Simulation summary

[DFT (r2SCAN)] rock-salt LuS: calculated density = 8.92 g/cm³, decomposition energy (negative if stable) = -16 meV/atom, atomization energy per atom = 5.71 eV/atom, density of states at the Fermi level = 0.41 per eV per atom
[r2SCAN+rVV10] PtW6Mo12Se36 (space group #156): calculated density = 7.67 g/cm³, decomposition energy (negative if stable) = 37 meV/atom, atomization energy per atom = 4.77 eV/atom
[DFT (r2SCAN)] U3Fe4Ge4 (space group #71): calculated density = 10.49 g/cm³, decomposition energy (negative if stable) = 8 meV/atom, atomization energy per atom = 4.88 eV/atom, density of states at the Fermi level = 0.88 per eV per atom
[r2SCAN+rVV10] K2BaPo2 (space group #164): calculated density = 4.61 g/cm³, decomposition energy (negative if stable) = 48 meV/atom, atomization energy per atom = 3.13 eV/atom
[DFT (r2SCAN)] BaOs2P2 (space group #139): calculated density = 9.55 g/cm³, decomposition energy (negative if stable) = -131 meV/atom, atomization energy per atom = 5.82 eV/atom, density of states at the Fermi level = 0.34 per eV per atom
[DFT (r2SCAN)] TaAsS2 (space group #166): calculated density = 6.04 g/cm³, decomposition energy (negative if stable) = 18 meV/atom, atomization energy per atom = 5.07 eV/atom, density of states at the Fermi level = 0.50 per eV per atom
[DFT (r2SCAN)] Ti3Ge (space group #189): calculated density = 5.33 g/cm³, decomposition energy (negative if stable) = 132 meV/atom, atomization energy per atom = 4.85 eV/atom, density of states at the Fermi level = 0.66 per eV per atom
[DFT (r2SCAN)] Tl2Bi3Cu3S7 (space group #8): calculated density = 6.80 g/cm³, atomization energy per atom = 3.26 eV/atom, density of states at the Fermi level = 0.024 per eV per atom
[DFT (r2SCAN)] ScTi10As12 (space group #156): calculated density = 5.72 g/cm³, decomposition energy (negative if stable) = 34 meV/atom, atomization energy per atom = 4.74 eV/atom, density of states at the Fermi level = 0.48 per eV per atom
[DFT (r2SCAN)] AgCuZnBr4 (space group #82): calculated density = 4.78 g/cm³, decomposition energy (negative if stable) = 20 meV/atom, atomization energy per atom = 2.60 eV/atom
[DFT (r2SCAN)] magnesite (MgCO3): calculated density = 3.02 g/cm³, decomposition energy (negative if stable) = -150 meV/atom, atomization energy per atom = 5.78 eV/atom; vs experimental value: density 3 g/cm³ (magnesite), cohesive energy 2707.7 kJ/mol (298 K)
[DFT (r2SCAN)] LaEr2S3F3 (space group #129): calculated density = 6.88 g/cm³, decomposition energy (negative if stable) = 39 meV/atom
[r2SCAN+rVV10] TlCuBeSe2 (space group #119): calculated density = 7.11 g/cm³, decomposition energy (negative if stable) = 103 meV/atom, atomization energy per atom = 3.62 eV/atom
[DFT (r2SCAN)] α-SnO: calculated density = 6.25 g/cm³, decomposition energy (negative if stable) = 41 meV/atom, atomization energy per atom = 4.41 eV/atom; vs experimental value: density 6.4 g/cm³ (tetragonal, PbO (red) type, X-ray), cohesive energy 4.3 eV per atom (heat of atomization of crystalline solid)
[r2SCAN+rVV10] RbYS2 (space group P-3m1): calculated density = 3.63 g/cm³, decomposition energy (negative if stable) = 45 meV/atom, atomization energy per atom = 4.97 eV/atom
[DFT (r2SCAN)] NaLuO2 (space group #5): calculated density = 7.57 g/cm³, decomposition energy (negative if stable) = 18 meV/atom, atomization energy per atom = 5.82 eV/atom
[r2SCAN+rVV10] apatite-type Pb5V3O12Cl: calculated density = 7.04 g/cm³, decomposition energy (negative if stable) = -22 meV/atom, atomization energy per atom = 5.23 eV/atom; vs experimental value: density 6.95 g/cm³ (vanadinite)
[DFT (r2SCAN)] Tb2ThAl6 (space group P6/mmm): calculated density = 6.07 g/cm³, decomposition energy (negative if stable) = 30 meV/atom, density of states at the Fermi level = 0.32 per eV per atom
[DFT (r2SCAN)] Na5Sc3O6F2 (space group #166): calculated density = 3.40 g/cm³, decomposition energy (negative if stable) = 2 meV/atom, atomization energy per atom = 5.34 eV/atom
[DFT (r2SCAN)] Ni4Bi3Sb (space group #25): calculated density = 10.90 g/cm³, decomposition energy (negative if stable) = 24 meV/atom, atomization energy per atom = 3.54 eV/atom, density of states at the Fermi level = 0.57 per eV per atom
[r2SCAN+rVV10] ordered Zr0.5Ti0.5Te2 (space group #10): calculated density = 6.18 g/cm³, decomposition energy (negative if stable) = 15 meV/atom, atomization energy per atom = 4.41 eV/atom, density of states at the Fermi level = 0.33 per eV per atom
[DFT (r2SCAN)] NiGa2 (space group #123): calculated density = 7.36 g/cm³, atomization energy per atom = 3.72 eV/atom, density of states at the Fermi level = 0.462 per eV per atom
[vdW-DF3-opt2] Y2PI2 (space group #164): calculated density = 5.10 g/cm³, decomposition energy (negative if stable) = -97 meV/atom, density of states at the Fermi level = 0.29 per eV per atom
[DFT-PBE] Ti2Rh (space group #139): calculated density = 7.12 g/cm³, decomposition energy (negative if stable) = -99 meV/atom, atomization energy per atom = 6.05 eV/atom, density of states at the Fermi level = 0.45 per eV per atom; vs experimental value: Ti2Rh (phase not stated): density 6.76 g/cm³